Calculated properties

YbMg2SbBi (space group P3m1, no. 156), -1.5% uniaxial strain along [0001] / SevenNet-l3i5 (machine-learned potential) (remark: without LO-TO splitting) / highest Γ-point phonon frequency: 211 cm-1
Pb3SSe2 (space group C2/m, no. 12), +3.6% biaxial strain in the (001) plane / GGA-PBEsol (remark: doubtful: it relaxed to a cell whose proportions differ from the given one's by over 8%) / cell volume per atom: 28.3 Å3/atom
HfCo2Si (space group P4/mmm, no. 123), -1% uniaxial strain along [110] / GGA-PBEsol / average transverse strain: 0.331 %
Sr2Ag5Zn5 (space group P6mm, no. 183) / PET-OMat-S (machine-learned potential) / K0: 58 GPa